V_O defect in the interface region of a-HfO2 on a-InGa3Zn2O8 (6.3 Å into the amorphous InGa3Zn2O8 from interface 2, total charge +2, reaction: H in the O vacancy + H on a nearby anion → the vacancy + H2) was studied in r2SCAN + transition-state theory with a kT/h prefactor (remark: one path at one site in one model; may include a change elsewhere in the stack; not checked against measurements), where its log10 of the ZPE-corrected forward rate constant in s⁻¹ at 125 °C equals -14.9, its log10 of the ZPE-corrected forward rate constant in s⁻¹ at 400 °C equals -3.3, its common logarithm of the zero-point-corrected back-reaction rate in s⁻¹ at 125 °C equals 9.2 and its common logarithm of the zero-point-corrected back-reaction rate in s⁻¹ at 400 °C equals 10.9.
Within transition-state theory on r2SCAN-D4//PBE0-D3(BJ), the gas-phase reaction SnMe3(NHiPr) → SnMe3(NH2) + propene (remark: not checked against measurements) is found to have a log10 of the high-pressure-limit unimolecular rate constant k∞ in s⁻¹ at 200 °C of -14.6, a log10 of the high-pressure-limit unimolecular rate constant k∞ in s⁻¹ at 300 °C of -9.7 and a log10 of the high-pressure-limit unimolecular rate constant k∞ in s⁻¹ at 400 °C of -6.3.
tetragonal YAu2Si2 [#139] was studied in RPBE (remark: not checked against measurements), where its areal ballistic conductance for transport normal to the (001) plane equals 0.449 ×10¹⁵ S/m², its areal ballistic conductance for transport normal to the (100) plane equals 0.422 ×10¹⁵ S/m², its areal ballistic conductance for transport normal to the (110) plane equals 0.419 ×10¹⁵ S/m², its areal ballistic conductance for transport normal to the (101) plane equals 0.435 ×10¹⁵ S/m², its areal ballistic conductance for transport normal to the (111) plane equals 0.424 ×10¹⁵ S/m² and its mean ballistic G/A, averaged over all planes equals 0.440 ×10¹⁵ S/m².
The reaction Mg(HCOO)* + HCOOH(g) → Mg(HCOO)2* + H* (on O) at a top Mg atom (originally bonded to 5 O) on adsorbate-free MgO(100) (lateral cell area of 1.41 nm²) was studied in rev-vdW-DF2//r2SCAN+rVV10 (remark: not checked against measurements; a state may be metastable), where its ΔE of ligand uptake equals -0.71 eV.
Within ωB97M-V/SMD//B3LYP-D4 with no outer waters, the aqueous conversion of [YF3(OH)(H2O)2]⁻ (distorted octahedral, singlet) to [YF3(OH)(H2O)3]⁻ (capped trigonal prismatic, singlet) (water in the balanced reaction taken as liquid) (remark: not checked against measurements) is found to have a Gibbs energy change under standard-state conditions at 25 °C of 25.1 kJ/mol.
Within GGA-PBEsol, the hcp Ru(0001) / Al-terminated θ-CuAl2(110) junction (ordered bottom → top, 3:1 lateral supercell, strained ≤2.3%, close-packed directions in parallel) (remark: the same calculation in r2SCAN missed its lab check; an idealized interface) is found to have a Wa for CuAl2 over Ru of 3.75 J/m^2.
Within r2SCAN on r2SCAN+rVV10 geometries, a C atom (in C4H11N2, which has no bond to the surface; bonded to 2 N and C) of reacted N,N'-dimethylacetamidine (turned into C4H11N2 (with H from the slab, with no bond to the surface)) on α-cristobalite SiO2(101) surface with 4.9 single silanol groups per nm² (surface coverage 0.61 nm⁻²) (remark: other products may be lower; less sure, as electrons probably drifted into a level that the hole pulls down) is found to have a final-state partial charge on C from Bader analysis, including the charge of the core hole of -0.14 e and a Bader electron gain ΔN of the adsorbate in response to core ionization (overestimates the transferred charge) of 0.13.
Within r2SCAN on HSE06 geometries, a Ge vacancy complexed with a Si vacancy in zinc-blende Si0.5Ge0.5 (an ordered alloy, charge -3, spin 1/2, about C1 symmetry, nucleus: Si with 3 Ge at 2.48 to 2.60 Å and 1 Si at 2.80 Å, 4.29 Å from the atom with the most spin) (remark: sensitive to the k-mesh; rough, as it's sensitive to the k-mesh; the isotropic part lacks core polarization) is found to have an isotropic HFCC of ²⁹Si of 32.1 MHz and an axial spin-dipolar term b of the ²⁹Si A-tensor (A∥ = a_iso + 2b) of -1.79 MHz.
Within r2SCAN+rVV10, Pca2₁ ZrO2 with 6.25% Sc on cation sites, compensated by vacancies on 1.56% of O sites ((001) thin film under +2% epitaxial strain, equal biaxial, one Zr30Sc2O63 SQS supercell, single-domain, Cartesian 1 along the longest lattice vector of the polar cell, 3 along +P with fluorite as the zero of polarization) (remark: not checked against measurements) is found to have a second-order elastic constant C44 of 76 GPa, a second-order elastic constant C55 of 64 GPa and a second-order elastic constant C66 of 93 GPa.
Within B2GP-PLYP-D3(BJ)//ωB97X-D3(BJ), the gas-phase ion-pair dissociation e⁻ + Si(O)H(OH) → SiO(OH)⁺ + H⁻ + e⁻ (remark: not checked against measurements) is found to have a 0 K thermochemical threshold energy of 12.25 eV.
Within r²SCAN, Sb on P's site in zinc-blende AlP [F-43m] is found to have a Bader charge of the Sb atom in charge state +1 of -1.70 e and a Bader charge of the Sb atom in charge state 0 of -1.97 e.
As in an interstitial position in silicon (Si) (net magnetization 1 μB (q = 0), 0 μB (q = -1)) was studied in HISS (remark: such values missed their lab check), where its relaxation energy in charge state 0, from the equilibrium geometry of charge state -1 equals 0.16 eV and its relaxation energy in charge state -1, from the equilibrium geometry of charge state 0 equals 0.12 eV.